DFT results

## Ba8P4SO (C2/m)
PBEsol+D3(BJ) results
remark: doubtful: it includes the strain energy of another functional's geometry
mixing energy relative to Ba4P2O and Ba4P2S in the Cmce structure: 1.674 meV/atom